Simulation summary

Calculations on the (1 1 0) FeCr2Se4 surface (C2/m, no. 12) (6.8 Å thick layer) with DFT (PBEsol) yield an E_surf of 0.8 J/m2.
With hybrid DFT (HSE06), we obtain for the (1 0 0) face of RbHS (rubidium bisulfide) (Cmcm, no. 63) (9.8 Å thick layer) an electron affinity (EA) of 1.1 eV.
Calculations on Ir12Co2Ru (I4/m) with PET-OMat-S (machine-learned potential) yield an E_f of 0.0 eV atom⁻¹.
With hybrid DFT (HSE06), we obtain for ordered Si0.5Ge0.25Sn0.25 (R-3m, no. 166) a near-Fermi-level density of states (DOS, window half-width ≈ 0.4 eV) of 0.020 states/eV per atom.
Calculations on Cu2HgSiS2Se2 (Fmm2) with DFT (r2SCAN) yield an E_f of -0.4 eV atom⁻¹.
Calculations on the (1 1 0) ScZrRuFe surface (F-43m, no. 216) (6.7 Å thick layer) with DFT (PBEsol) yield a total magnetic moment per atom of 0.4 μ_B/atom.
With DFT (r2SCAN), we obtain for Sn substituting for Ga in Sc6InGa (P4/mmm) (1 in 4) a substitutional energy of -0.4 eV.
Calculations on W substituting for Pd in MoSi2-type Ti2Pd (I4/mmm) (1 in 9) with PET-OMat-S (machine-learned potential) yield a substitutional energy of 1.4 eV.